First-principles data

Within r2SCAN+rVV10, harmonic, Hf10CuGa2Sb5 (Cm) (element: Sb) is found to have a 1D u_rms(Sb) at 298 K (r2SCAN+rVV10) of 0.067 angstrom.